Calculated properties

When the gas-phase ion-pair formation e⁻ + NF2Br → NF2⁺ + Br⁻ + e⁻ is calculated with CCSD(T)//ωB97X-D3(BJ) (remark: not checked against measurements), the thermochemical threshold at 0 K is 9.32 eV.
We ran DFT-r2SCAN on a Zn atom (bonded to 4 O; 2.51 Å from the defect) at interstitial H (charge +1; as a hydroxyl; nearest metals Zn at 2.5 Å, Zn at 2.6 Å, In at 2.6 Å, In at 2.6 Å and Zn at 2.8 Å) in amorphous indium zinc oxide with an atomic In:Zn ratio of 1:2 (remark: such values missed their lab check; a learned potential made the glass) and found that its C_Q(⁶⁷Zn) is 28.6 MHz and its asymmetry parameter η of the electric field gradient tensor is 0.73.
We ran r2SCAN with HSE06 band edges on interstitial C in GaAl7N8 (space group Cm) (an ordered alloy) (remark: a lower state may be missing; an unsure finite-size correction; the host's gap may be too narrow) and found that its trap level E_t − E_v (4+/2+) is 0.77 eV and its trap depth E_c − E_t (4+/2+) is 4.46 eV.
When an O atom (in C4H10AlO4; bonded to 2 O) of the adsorbed product of the step O-AlMe(OiPr)* + O3 → O-Al(OiPr)(OOOMe)* (earlier: AlMe2(OiPr) monomer binds at O-H and loses Me as CH4) on α-cristobalite SiO2(101) with 4.9 single silanols per nm² (coverage 0.61 per nm²) is calculated with r2SCAN ΔSCF on r2SCAN+rVV10 geometries (remark: its lab check passed, but had no case like this; the product may have lower forms), the initial-state term of ΔE_B(O 1s) relative to the substrate line is 3.13 eV.
We ran ωB97M-V//ωB97X-D3(BJ) on the gas-phase dissociation CuCl(vtms)⁺ (rearranged) → CuCl + SiMe3(vinyl)⁺ (vtms: vinyltrimethylsilane) (remark: not checked against measurements; the double hybrid and the other functionals disagree) and found that its energy of dissociation at 0 K is 2.05 eV.
We ran ωB97M-V/C-PCM//B3LYP-D4 on the aqueous-phase oxidation of Ga(OH)₂(H₂O)-AsH₂ (a model cluster for GaAs) with H₂O₂ at the Ga-As bond (1 further explicit water, etchant at 1 mol/L, multistep oxidation) (remark: this method missed its lab check; the change with temperature is unreliable; B3LYP-D4 and ωB97M-V disagree, so the saddle may be misplaced; probably too high, as this functional overestimates saddles with a long O-O bond; the metal has fewer neighbors than in many solids, so may react far more easily than its film; the metal may hold too few waters; ωB97M-V's barriers on metals are below measured ones) and found that its log10 k (Eyring, per bond, k in s⁻¹, 80 °C, 1 M etchant) is -5.4.
When a gain peak (mostly the antisymmetric deformation of CH3 bonded to N; the lower in wavenumber of 2 such) in the infrared difference spectrum (after less before, reacting groups only, field normal to the surface, 20 cm-1 line width) of the step O-H* + SiMe2(NMe2)2 → O-SiMe2(NMe2)* + HNMe2 on hydroxylated monoclinic HfO₂(-111) with terminal and bridging OH densities of 2.3 and 2.3 nm⁻² respectively (cell area 1.3 nm²) is calculated with r2SCAN+rVV10 (remark: such values missed their lab check in r2SCAN+rVV10; the product may have lower forms), the harmonic frequency is 1484 cm-1.
When Mg-doped monoclinic ZrO₂ (P21/c) with Mg on 6.25% of cation sites and charge-compensating vacancies on 3.12% of O sites (polar-phase (001) in-plane lattice, ε_∥ = +2%, this phase in its lowest-energy epitaxial orientation, single quasirandom Zr₃₀Mg₂O₆₂ supercell) is calculated with DFT-r2SCAN (remark: not checked against measurements), the smallest of the three pseudocubic lattice parameters is 5.154 Å, the intermediate pseudocubic lattice constant is 5.179 Å and the length of the longest pseudocubic cell edge is 5.362 Å.
When a neutral In atom interacting with a neutral Hf atom in vacuum (lowest state found, referenced to the free atoms) is calculated with scalar-relativistic MP2 (remark: not checked against measurements), the V(r = 0.45 Å) is 5429.5 eV and the V(r = 1 Å) is 260.5 eV.
We ran HSE06 on r2SCAN geometries on a Ga atom (bonded to 4 O; 3.05 Å from the defect) at an O vacancy (charge 0; the missing O was bonded to 1 In and 3 Ga; nearest metals In at 1.5 Å, Ga at 1.6 Å, Ga at 2.7 Å, Ga at 2.7 Å and Ga at 3.1 Å) in amorphous indium gallium oxide with an atomic In:Ga ratio of 1:1 (remark: such values missed their lab check; a learned potential made the glass; includes a lasting rearrangement of the glass; the sign means little, as η is near 1) and found that its quadrupole interaction constant C_Q of the ⁷¹Ga nucleus is -14.8 MHz.
We ran DFT-HSE06 on Cu on Si's site in 4H-SiC (space group P63mc) (4H polytype, charge -2, spin 1/2, on the hexagonal site of Si, about Cs symmetry, nucleus: C with 4 Si at 1.88 to 1.91 Å, 4.75 Å from the atom with the most spin, mean of 2 alike) and found that its A_iso(¹³C) is 9.23 MHz, its ¹³C anisotropic hyperfine parameter b (A∥ = a + 2b) is 3.77 MHz, its atomic spin population (Voronoi partitioning) is 0.031 electrons, its N_s↑ − N_s↓ in the atom's PAW sphere is 0.002 electrons and its N_p↑ − N_p↓ in the atom's PAW sphere is 0.019 electrons.
When Cu_i at the 30° Shockley partial in Si (space group #227) (Burgers vector 1/6⟨112⟩, line along ⟨110⟩, glide plane (111), core structure: glide set, with its core atoms paired along the line, one defect per 15.4 Å of line) is calculated with DFT-r2SCAN, the nearest-neighbour distance of Cu in the bulk, charge state +1 is 2.42 Å and the Lowdin charge of Cu, bulk defect in charge state +1 is 0.88 e.
When an O atom (bonded to 4 In at 2.11 to 2.29 Å) in In-Ga-Zn oxide (amorphous, 10:1:1 metal atomic ratio) (defect-free quenched configuration #2) is calculated with r2SCAN with semicore states (remark: such values missed their lab check; a learned potential made the glass), the ¹⁷O quadrupole coupling constant (C_Q) is 2.17 MHz.
We ran RPBE//rev-vdW-DF2 on Sc(cyclo[C(CH2)CHCHCHCH])(MeCp) adsorbed on Sc/Si-terminated ScSi(010) (axes c < a < b) (remark: the same calculation in rev-vdW-DF2 missed its lab check) and found that its E_form (ref. Sc(s), CH₄(g), H₂(g)) is 12.49 eV.
We ran r2SCAN-D4//ωB97X-D3(BJ) on the gas-phase dissociative electron attachment e⁻ + CoCl2(OMe2) → CoCl(OMe2) + Cl⁻ (remark: not checked against measurements) and found that its thermochemical threshold at 0 K is 0.21 eV.
When Mo(PhEt)2 adsorbed on Mo(110) (PhEt: ethylbenzene) is calculated with r2SCAN+rVV10//rev-vdW-DF2 (remark: the same calculation in rev-vdW-DF2 missed its lab check), the adsorption energy (negative values indicate binding) is -2.51 eV and the E_form (ref. Mo(s), CH₄(g), H₂(g)) is 15.97 eV.
When the rutile polymorph of TiO₂ ((110) film strained 50% of the way to the lattice of RhO2, space group Cmm2, the ideal rutile cell's axes a ≤ b) is calculated with DFT (LDA) (remark: not checked against measurements; functionals disagree on how polar it is; the cell is polar, so this may be a frozen ferroelectric's response; its symmetry isn't settled; undoped rutile TiO2 comes out much too soft), the ionic polarization calculated from formal charges is 1.6 μC/cm2.
When one impact of a neutral 6.8 eV Xe atom on clean Pt(111) (target at 0 K, bombarded at 30° to the normal, line of incidence 0.97 and 1.60 Å from two Pt atoms in the top surface plane, depth zero at the highest host atom, negative on the vacuum side) is calculated with r2SCAN molecular dynamics (remark: one trajectory, not a mean), the projectile depth position (t = 129.1 fs) is -2.09 Å, the projectile depth position (t = 165.1 fs) is -2.51 Å, the projectile depth position (t = 195.1 fs) is -2.89 Å, the projectile depth position (t = 225.1 fs) is -3.29 Å, the projectile depth position (t = 285.1 fs) is -4.06 Å and the projectile depth position (t = 315.1 fs) is -4.44 Å.
We ran r2SCAN ΔSCF on an O atom (of a hydroxyl; neighbours In at 2.13 Å (which has 4 O), In at 2.39 Å (6 O), In at 2.57 Å (6 O); H at 0.968 Å; 0.97 Å from the defect) at interstitial H (charge +1; as a hydroxyl; nearest metals In at 2.6 Å, In at 2.8 Å, In at 2.8 Å, In at 3.0 Å and Ga at 3.1 Å) in In-Ga-Zn oxide (amorphous, 2:1:1 metal atomic ratio) (remark: a learned potential made the glass; without the cell's charged background, about 0.2 eV higher per unit of positive charge) and found that its ΔE_B(O 1s) with respect to the pristine-film O average is 1.88 eV.
When Nb(cyclo[CCHCHCHCH])(CO)4 adsorbed on Si-terminated NbSi2(10-12) is calculated with RPBE//rev-vdW-DF2 (remark: the same calculation in rev-vdW-DF2 missed its lab check; the surface itself rearranges; some starts fell apart, so it may be short-lived), the formation energy w.r.t. Nb(s) + CH₄(g) + H₂O(g) + H₂(g) is 14.97 eV.
When the gas-phase reaction Si(CH3)3(NHSi(CH3)3) + Si(NH2)(OSiH3)3 → Si(CH3)3(NHSi(OSiH3)3) + Si(CH3)3(NH2) (second reactant: a molecular model of an amino group on oxide; surface modeled: silicon oxynitride) is calculated with ωB97X-D3(BJ), the r_Si–N (new bond in product 1) is 1.75 Å, the first-product Mayer bond order for the newly created Si–N bond is 1.01, the Hirshfeld partial charge on Si at the reaction center of the first product is 0.43 e, the H-N distance (new bond, second product) is 1.01 Å and the Mayer's bond order for the new hydrogen-nitrogen bond in the second-listed product is 0.95.
We ran r2SCAN on r2SCAN+rVV10 geometries on a C atom (bonded to 3 H and N; C-N 1.46 Å; one of 8 alike) of intact adsorbed Ta(NMe2)5 on Ir(111) surface with a 1/4 ML (2×2) oxygen overlayer in fcc hollow sites (at a coverage of 0.98/nm²) (remark: at best metastable, as a reacted form is lower) and found that its Bader charge on C in the ground state is 0.39 e, its Q_Bader of C (final state, incl. core-hole charge) is -0.73 e, its number of electrons gained by the adsorbate on core-hole formation from Bader analysis, which overestimates the charge transfer is 0.52 and its difference between the highest and lowest initial-state C 1s shifts of like atoms is 0.47 eV.
We ran r2SCAN+rVV10 on SiH₄ at the mono-H-terminated Ge(111) surface, one H per topmost Ge (adsorbed without dissociation, 0.80/nm²) and found that its adsorbate charge state from Bader charge analysis (net charge, electron gain negative) is -0.01 e and its shift in the local vacuum level above the surface upon adsorption is 0.01 eV.
When a Ga atom (bonded to 4 O; to 5 O without the defect; 2.00 Å from the defect) at an O vacancy (charge +2; the missing O was bonded to 1 In and 2 Ga; nearest metals Ga at 1.9 Å, Ga at 2.0 Å, In at 2.4 Å, Ga at 3.3 Å and Ga at 3.5 Å) in low-density amorphous InGaZnO₄ (4.75 g/cm³) is calculated with LAK on r2SCAN geometries (remark: such values missed their lab check; a learned potential made the glass), the quadrupole interaction constant C_Q of the ⁷¹Ga nucleus is 20.0 MHz.
When a freestanding 0.84-nm-thick (10-10)-oriented thin film of molybdenum phosphide (MoP) (space group #187) (thickness: 6 atomic layers, termination: asymmetric (P on top), adsorbate: F (ordered, top side only), coverage: 9.7 atoms/nm²) is calculated with RPBE on rescaled r2SCAN geometries (remark: this method missed its lab check on elements' work functions), the WF (avg. of top and bottom faces) is 4.88 eV.
When wurtzite AlN with substitutional Ti (2.08% of cations) and substitutional C (2.08% of anions) (fully relaxed Al₄₇TiCN₄₇ supercell, one special quasi-random structure) is calculated with r2SCAN+rVV10, the effective coordination number of Al is 4.0, the mean Al bond length is 1.892 Å, the effective coordination number of Ti is 4.0, the mean Ti bond length is 1.939 Å, the effective coordination number of N is 4.0 and the mean N bond length is 1.892 Å.
We ran HSE06 on r2SCAN+rVV10 geometries on wurtzite Al₀.₇₅Sc₀.₂₅N doped with Zr (6.25% of cation sites), charge-compensated by cation vacancies (2.08% of cation sites) (no applied stress, one quasirandom Al₃₂Sc₁₂Zr₃N₄₈ supercell, lowest-energy route found for polarity inversion of 48 f.u., path unconstrained) and found that its calculated bandgap (at the transition state) is 3.51 eV.
We ran B2GP-PLYP-D3(BJ)//ωB97X-D3(BJ) on F⁻ formation from gaseous VOF by electron-induced ion-pair dissociation, leaving VO⁺ (remark: not checked against measurements) and found that its thermochemical threshold at 0 K is 9.53 eV.
When the reaction Zn(acac)* + F* → Zn vacancy + ZnF(acac)(g) at a top Zn atom (originally bonded to 4 F and 1 O) on fluorinated wurtzite ZnO(10-10), with 11.9 F per nm² (1.34 nm² cell) is calculated with ωB97M-V//r2SCAN+rVV10 (remark: not checked against measurements; the surface is metastable, as it has a lower form), the etch product desorption energy is 2.94 eV.
We ran rev-vdW-DF2 on r2SCAN+rVV10 geometries on one He atom in TiO₂ (amorphous) (bottleneck of one cell, ring = 5 Ti + 5 O, d(bottleneck center–nearest atom) = 1.63 Å in the unperturbed host, guest–host d_min = 2.17 Å for He···O) (remark: not checked against measurements; a learned potential made the glass; bonds of the glass change) and found that its activation energy for permeation, from the gas phase to the top of the easiest path through the glass is 1.02 eV and its diffusion barrier (highest point on the lowest-barrier path through the glass, relative to the lowest-energy site) is 0.98 eV.
When a ruthenium-on-zirconium substitution in t-ZrO₂ is calculated with DFT-HSE06 (remark: a further charge may be stable), the most positive thermodynamically stable charge state is 4 e and the q_min (lowest stable charge state) is -4 e.
When pseudomorphic niobium on iron (100) is calculated with r2SCAN+rVV10 (remark: this method missed its lab check on wetting), the differential formation energy per atom of monolayer 1, unstrained bulk metal reference (wetting if negative) is 0.14 eV, the incremental formation energy per atom of layer 2 vs. unstrained bulk metal is 0.21 eV, the incremental formation energy per atom of layer 3 vs. unstrained bulk metal is 0.18 eV, the difference in surface energy between the 1 ML-covered and clean substrate, film atoms referenced to the bulk metal is 0.27 J m⁻², the E_b(1 ML) = (E_slab + N E_atom − E_ML/slab)/N is 6.62 eV and the energy cost per atom of placing the first monolayer in the second layer, with the substrate's top layer above it is 0.26 eV.